Co5Cu3Al2 (No. 6) by PBEsol -> average DOS within approximately ±0.4 eV of the Fermi level 1.018 states/eV per atom, spin polarization near EF -56.02 %, max. atomic spin moment ms 1.640 μB, formation energy referenced to the R-3m phases of Cu4Al and Co4Al 83.31 meV/atom
TiMo2Si2C5 (No. 160) by MS0 -> average DOS within approximately ±0.4 eV of the Fermi level 0.365 states/eV per atom
MnFe6Co7 (No. 10) by LDA (VWN) -> average DOS within approximately ±0.4 eV of the Fermi level 1.183 states/eV per atom, spin polarization near EF -35.83 %, max. atomic spin moment ms 2.508 μB
Na2RuF6 (No. 162), Cd_Na defect, site fraction 1/6 by r²SCAN -> average DOS within approximately ±0.4 eV of the Fermi level 0.240 states/eV per atom, spin polarization near EF -99.97 %, net μ_spin per cell 5 μB, max. atomic spin moment ms 1.124 μB
RuRhPt2Al4 (P4mm), neutral Pt vacancy (next to 8 Al, 5 Pt and 1 Ru), 32-atom cell by LDA -> average DOS within approximately ±0.4 eV of the Fermi level 0.314 states/eV per atom
Co3PdNi4 (No. 25) by v2-sregTM -> average DOS within approximately ±0.4 eV of the Fermi level 1.092 states/eV per atom, spin polarization near EF -70.66 %, max. atomic spin moment ms 1.850 μB
Mg4As3 (No. 220) by HSE06 -> average DOS within approximately ±0.4 eV of the Fermi level 0.457 states/eV per atom
Ca2RhPt3Si4 (No. 21), Sc_Ca defect, site fraction 1/6 by HSE06 -> average DOS within approximately ±0.4 eV of the Fermi level 0.279 states/eV per atom